Calculated properties

Calculations on a surface Al atom (bonded to 5 O, and to N of the adsorbate; 1.9 Å below the adsorbate-free surface's top heavy atom) beside intact adsorbed pyridine on a-Al2O3 with OH coverage of 7.2 nm⁻² (coverage 0.90 per nm²) with PBEsol ΔSCF on r²SCAN+rVV10 geometries (remark: one small patch, and a learned potential made the glass; the surface is metastable, as it has a lower form) yield a ΔBE(Al 2p3/2) vs. the substrate peak of 0.45 eV.